With r2SCAN meta-GGA, we obtain for a Ga atom (bonded to 4 O; 3.97 Å from the defect) at an O vacancy (charge +2; the missing O was bonded to 3 Ga; nearest metals Ga at 1.4 Å, Ga at 2.2 Å, Ga at 2.4 Å, Ga at 3.4 Å and Ga at 3.5 Å) in amorphous In-Ga-O with In:Ga = 1:5 (remark: such values missed their lab check; a learned potential made the glass; the structure isn't a minimum in HSE06; includes a lasting rearrangement of the glass; the sign means little, as η is near 1) a quadrupole coupling C_Q of ⁷¹Ga of -15.8 MHz and a field-gradient asymmetry η of 0.92.
Calculations on a Ga atom (bonded to 5 O; 2.40 Å from the defect) at interstitial H (charge -1; as a hydroxyl; nearest metals Ga at 2.4 Å, In at 2.6 Å, Ga at 2.8 Å, In at 3.0 Å and In at 3.1 Å) in amorphous In-Ga-O with In:Ga = 2:1 with LAK on r2SCAN geometries (remark: such values missed their lab check; a learned potential made the glass; metals trap two of the electrons, and in HSE06 such forms are almost never as stable as charge +1) yield a quadrupole coupling C_Q of ⁷¹Ga of -15.4 MHz.
Calculations on a Ga atom (bonded to 4 O at 1.82 to 1.88 Å) (the higher in coupling of 2 such) in amorphous In-Ga-Zn oxide (In:Ga:Zn = 1:4:1) (defect-free, quenched sample 5) with LAK on r2SCAN geometries (remark: such values missed their lab check; a learned potential made the glass) yield a quadrupole coupling C_Q of ⁷¹Ga of 10.8 MHz.
With LAK on r2SCAN geometries, we obtain for a Ga atom (bonded to 4 O at 1.86 to 1.90 Å) in amorphous In-Ga-Zn oxide (In:Ga:Zn = 2:3:1) (defect-free, quenched sample 5) (remark: such values missed their lab check; a learned potential made the glass; the sign means little, as η is near 1) a quadrupole coupling C_Q of ⁷¹Ga of -13.6 MHz.
With HSE06 on r2SCAN geometries, we obtain for a Ga atom (bonded to 4 O; 3.70 Å from the defect) at two interstitial H from a split H2 (charge 0; as one H on metal and a hydroxyl; the metals nearest to either H are Ga at 1.6 Å, Ga at 2.4 Å, Ga at 2.5 Å, Zn at 2.8 Å and Ga at 3.0 Å) in amorphous Ga-Zn-O with Ga:Zn = 5:1 (remark: such values missed their lab check; a learned potential made the glass) a quadrupole coupling C_Q of ⁷¹Ga of 24.8 MHz.
With r2SCAN with semicore states, we obtain for a Ga atom (bonded to 5 O at 1.88 to 2.01 Å) in a-InGaZnO (In:Ga:Zn = 1:2:1) (melt-quench model no. 8, without defects) (remark: such values missed their lab check; a learned potential made the glass; the sign means little, as η is near 1) a quadrupole coupling C_Q of ⁷¹Ga of 11.3 MHz.
Calculations on a Ga atom (bonded to 4 O; 3.54 Å from the defect) at an O vacancy (charge +2; the missing O was bonded to 1 In and 2 Ga; nearest metals Ga at 2.0 Å, Ga at 2.1 Å, In at 2.2 Å, Ga at 3.3 Å and Ga at 3.5 Å) in amorphous In-Ga-O with In:Ga = 1:2 with r2SCAN meta-GGA (remark: such values missed their lab check; a learned potential made the glass) yield a quadrupole coupling C_Q of ⁷¹Ga of -23.5 MHz and a field-gradient asymmetry η of 0.39.
With LAK on r2SCAN geometries, we obtain for a Ga atom (bonded to 4 O at 1.78 to 1.93 Å) in amorphous Ga2O3 (defect-free, quenched sample 7) (remark: such values missed their lab check; a learned potential made the glass) a quadrupole coupling C_Q of ⁷¹Ga of 24.9 MHz.
With r2SCAN meta-GGA, we obtain for a Ga atom (bonded to 4 O; 3.24 Å from the defect) at an O vacancy with one H 2.2 Å away (charge -1; as H on metal; the missing O was bonded to 2 Ga and 1 Zn; the metals nearest to the vacant site are Ga at 1.2 Å, Zn at 1.9 Å, Ga at 2.4 Å, Ga at 2.7 Å and Zn at 3.1 Å) in amorphous Ga-Zn-O with Ga:Zn = 2:1 (remark: such values missed their lab check; a learned potential made the glass; metals trap two of the electrons; the sign means little, as η is near 1) a quadrupole coupling C_Q of ⁷¹Ga of -13.8 MHz and a field-gradient asymmetry η of 0.98.
Calculations on a Ga atom (bonded to 4 O at 1.82 to 1.92 Å) in a-InGaZnO (In:Ga:Zn = 1:3:2) (melt-quench model no. 8, without defects) with r2SCAN with semicore states (remark: such values missed their lab check; a learned potential made the glass) yield a quadrupole coupling C_Q of ⁷¹Ga of 22.7 MHz.
With HSE06 on r2SCAN geometries, we obtain for a Ga atom (bonded to 4 O; 2.98 Å from the defect) at interstitial H (charge -1; as H on metal; nearest metals Zn at 1.6 Å, Ga at 1.8 Å, Zn at 2.4 Å, Ga at 3.0 Å and Zn at 3.1 Å) in amorphous Ga-Zn-O with Ga:Zn = 1:1 (remark: such values missed their lab check; a learned potential made the glass; usually not the lowest form at this charge) a quadrupole coupling C_Q of ⁷¹Ga of 13.9 MHz.
With LAK on r2SCAN geometries, we obtain for a Ga atom (bonded to 4 O at 1.81 to 1.88 Å) (the lower in coupling of 2 such) in a-InGaZnO (In:Ga:Zn = 3:2:1) (melt-quench model no. 4, without defects) (remark: such values missed their lab check; a learned potential made the glass) a quadrupole coupling C_Q of ⁷¹Ga of -11.2 MHz.
With HSE06 on r2SCAN geometries, we obtain for a Ga atom (bonded to 4 O; 3.21 Å from the defect) at interstitial H (charge -1; as a hydroxyl; nearest metals In at 2.4 Å, In at 2.7 Å, In at 2.7 Å, In at 3.0 Å and Ga at 3.2 Å) in amorphous In-Ga-Zn oxide (In:Ga:Zn = 3:1:1) (remark: such values missed their lab check; a learned potential made the glass; the structure isn't a minimum in HSE06; it may ionize in a larger cell; metals trap two of the electrons, and in HSE06 such forms are almost never as stable as charge +1; the sign means little, as η is near 1) a quadrupole coupling C_Q of ⁷¹Ga of -20.6 MHz.
With LAK on r2SCAN geometries, we obtain for a Ga atom (bonded to 4 O at 1.81 to 1.86 Å) (the highest in coupling of 3 such) in amorphous In-Ga-O with In:Ga = 3:1 (melt-quench model no. 7, without defects) (remark: such values missed their lab check; a learned potential made the glass) a quadrupole coupling C_Q of ⁷¹Ga of 12.2 MHz.